Computed values

Ba2BiLaO6 (space group C2/m, no. 12), point defect W_Bi, at the allowed chemical potentials that minimize its formation energy; r2SCAN with HSE06 band edges; formation energy (charge +1, Fermi level at VBM): -2.12 eV
Mn6P4Sc (space group P-6m2, no. 187); r2SCAN+SOC; Sc orbital magnetic moment (spin quantization axis along c): -0.004 μB
ZnWN2 (space group P63mc), holes; HSE06+SOC; maximum power factor divided by relaxation time at 900 K: 14 ×10¹⁰ W/(m K² s)
La2Pt3AuGe4 (space group P-4m2), 197Au Mössbauer spectrum; r2SCAN meta-GGA; quadrupolar splitting for Au: -0.62 mm/s; main component V_zz of the EFG tensor at Au: -5.84 ×10²¹ V/m²; electric field gradient asymmetry η at the gold nucleus: 0.00
Cr2Al (space group I4/mmm), neutral Al vacancy, Al-rich; r2SCAN meta-GGA (remark: ends as Cr on Al's site beside a vacancy of Cr); formation energy: 2.01 eV
film of Bi (0001) on KBr (001); r2SCAN+rVV10; equilibrium interfacial distance d_0: 3.48 Å
Y3C2 (space group P-3m1); r2SCAN+rVV10; DOS at E_F: 0.13 per eV per atom
ZnIrF6 (space group P-31c); r2SCAN meta-GGA; magnitude of the Ir quadrupole coupling constant: 897 MHz; highest NQR transition frequency for Ir: 448 MHz
CCoN2 (space group P63/mmc, no. 194), T = 300 K; r2SCAN meta-GGA; phonon thermal conductivity along the a axis: 8.6 W/(m·K); b-axis lattice thermal conductivity: 8.6 W/(m·K); lattice thermal conductivity along the c axis: 12 W/(m·K)
Fm-3m ZrB12(100) on R-3m GeSb2Te4(0001); r2SCAN+rVV10 with HSE06 band edges (remark: this method failed a lab check: a barrier's change between two metals on one substrate); Schottky barrier to the conduction band: -0.03 eV; Schottky barrier to the valence band: 0.16 eV
Fe2PdO (space group Cm); r2SCAN meta-GGA; distance to the convex hull: 306 meV atom⁻¹; cohesive energy per atom: 4.54 eV atom⁻¹; density of states at the Fermi level: 0.40 per eV per atom; γ_band: 3.80 mJ/(mol K²); mass density: 7.47 g/cm3
FeHf3Zn2 (space group Cmmm, no. 65); r2SCAN+SOC; Fe orbital magnetic moment (spin quantization axis along c): 0.047 μB; Fe orbital moment for magnetization along the b axis: 0.040 μB
Ti0.7Si0.3O2/monolayer WS2; r2SCAN with hybrid band edges (remark: a learned potential made the glass; this method failed its lab check); conduction band offset (Ti0.7Si0.3O2 relative to WS2): 0.658 eV
a-Co90P10 (at.%); r2SCAN meta-GGA (remark: a learned potential made the glass; the density missed its lab check); E: 141.678 GPa
amorphous Co47B27Fe13Hf13; r2SCAN meta-GGA (remark: a learned potential made the glass; the density missed its lab check); mean coordination by solid-angle shells: 11.620; mean bond length by solid-angle shells: 2.458 Å
CdSe5Zn4 (space group R3m, no. 160), holes in the valence band; HSE06+SOC; maximum power factor per unit relaxation time (PF/τ) for Seebeck magnitudes ≥ 100 μV/K at 900 K: 18 ×10¹⁰ W/(m K² s)